crystal & system & method & remark & result \\
\hline
α-cristobalite SiO2(101) at a hydroxyl coverage of 4.9 nm⁻² (one OH per silanol Si) & reaction Y-O-H* + LaCp3 → Y-O-La(C5H5)2* + CpH (next cycle's ligand exchange; following O-H* + YCp3 → O-Y(C5H5)2* + CpH and then O-Y(C5H5)2* + H2O → O-Y(C5H5)(OH)* + CpH and then O-Y(C5H5)(OH)* + H2O → O-Y(OH)2* + CpH; the grafted Y is bonded to three O and one OH of the surface), 1.63 nm² cell & r2SCAN+rVV10 & a surface group had already gained or lost an atom, unlike in the equation; the starting fragment isn't quite the equation's & highest occupied level of the slab (after the step, with any gaseous product gone, relative to vacuum) -5.21 eV; lowest unoccupied level of the slab (after the step, with any gaseous product gone, relative to vacuum) -1.41 eV; change in the cell's outward dipole (after the step, with any gaseous product gone, from the surface before the step) 0.00 e Å \\
a 5-atom Pd cluster on bare Si(100), with buckled dimers (p(2×2)) & lowest heaped or upright form & r2SCAN+rVV10 & an atom lies within the surface & shortest Pd-Pd distance within the cluster 2.68 Å; shortest distance to a surface Si atom 2.34 Å; net Bader charge on the cluster -2.33 e; net Hirshfeld spin moment on the cluster 0.0 μB; adhesion energy against the free cluster frozen in this shape (positive if bound) 16.53 eV \\
amorphous ternary oxide containing gallium and zinc in a mole ratio of 5 to 1 & O atom (neighbours Ga at 1.85 Å (which has 5 O), Ga at 1.87 Å (4 O), Ga at 2.06 Å (5 O)), defect-free, quenched sample 4, 1 eV broadening, energy scale calibrated to ZnO's measured peak & r2SCAN with a full core hole & not checked against measurements; a learned potential made the glass & peak cross-section of the O K-edge absorption (1st of 3 peaks) 1.16 Mb; peak cross-section of the O K-edge absorption (2nd of 3 peaks) 0.83 Mb; peak cross-section of the O K-edge absorption (3rd of 3 peaks) 0.52 Mb \\
zinc blende cadmium(II) telluride & interstitial B, in the growth that favours it most, with chemical potentials relative to the elements of 0 eV for B & r2SCAN+rVV10 with HSE06 band edges & a lower state may be missing; not checked against measurements & formation energy with Fermi level at valence band top (charge +3) 2.13 eV; formation energy with Fermi level at valence band top (charge +2) 2.77 eV; formation energy with Fermi level at valence band top (charge +1) 2.85 eV; formation energy with Fermi level at valence band top (charge 0) 4.37 eV; formation energy with Fermi level at valence band top (charge -1) 5.91 eV; formation energy with Fermi level in mid gap 3.63 eV \\